At the DFT (r2SCAN) level, the nearest metal to an H on metal at an O vacancy holding one H (charge -1; with two electrons trapped on metals) in a-InGaZnO4 model prepared by cooling at 3 K/ps (remark: such values missed their lab check, which had only other elements; a learned potential made the glass; most sites may ionize in a larger cell; most sites are probably less stable than at charge +1) shows an absolute value of C_Q(¹¹⁵In), averaged over 5 In-occupied sites of 266 MHz, a lowest absolute value of C_Q(¹¹⁵In) across 5 sites occupied by indium of 169 MHz, an upper end of the range of ¹¹⁵In C_Q magnitudes at 5 indium sites of 326 MHz and a 1σ dispersion in the magnitude of C_Q (e²qQ/h) for ¹¹⁵In over 5 indium sites of 64 MHz.